DFT results

SCAN0 run on orthorhombic MgSnPbTe₃ (Imm2), under biaxial strain of +1% in the (100) plane finished: computed band-gap energy = 1.1 eV